formula & system & theory & remark & relaxation energy in charge state +1, from the equilibrium geometry of charge state +2 [eV] & S$_{HR}$ in charge state +1, from the geometry of charge state +2 \\
\hline
monoclinic hafnium oxide & H$_\text{i}$-H$_\text{i}$ associate, net spin 0 μB at charge +2 and 1 μB at charge +1 & HSE06 & one charge is never the lowest (negative U); the pair isn't bound at some charges; from an extrapolated curve; such values missed their lab check & 0.68 & 17 \\